Simulation summary

According to r²SCAN, Nd4Cu5O11 (space group C2/m) has an enthalpy of formation of -2.17 eV/atom. At the r2SCAN+rVV10 level, monoclinic Cu2Hg2SiSe5 (space group P2_1) shows a theoretical density of 6.75 g/cm³, a formation energy with respect to competing phases of 19 meV per atom and a cohesive energy of 3.11 eV/atom. At the r²SCAN level, orthorhombic Mo4Co3Si5 (space group Amm2) shows a magnetic moment per atom of 0.00 μB per atom. According to r2SCAN+rVV10, monoclinic Mg2Fe2Se5 (space group C2/m) has a highest magnetic moment on any atom of 3.33 μ_B, a magnetization of 0.00 T and a lowest energy among non-FM spin configurations, referenced to FM of -293 meV per magnetic atom. According to PBEsol+DMFT at 600 K with a fixed double counting, tetragonal Fe4Rh (space group I4/m) (double counting: fixed, bands: pbesol, kelvin: 600) has a minimum of the magnetic-ion character at the VBM and at the CBM (DMFT, 0 if gapless or if the gap is set by a wide band) of 0.00 % and an average long-lived magnetic moment of the Fe atoms from DMFT of 2.22 μ_B. According to r²SCAN, tetragonal FeRuPt2 (space group I4/mmm) has an average volume per atom of 14.2 Å3/atom. At the r2SCAN, with a whole hole level, hexagonal Sc2Mo3Mn4Al3C6 (space group P-62m) (element: C, hole: whole) (remark: may be 1 to 2 eV off in a magnet with no gap) shows a C K-edge energy at the first inflection point (full core hole) of 282.3 eV, an energy of the first absorption maximum at the carbon K edge in the full-core-hole (FCH) approximation of 285.6 eV and a photon energy of the most intense C 1s NEXAFS resonance with a full core hole of 285.6 eV. At the r2SCAN+U level, NiZr2O5 (space group P-1) shows a theoretical density of 5.91 g/cm³ and a formation energy with respect to competing phases of 62 meV per atom.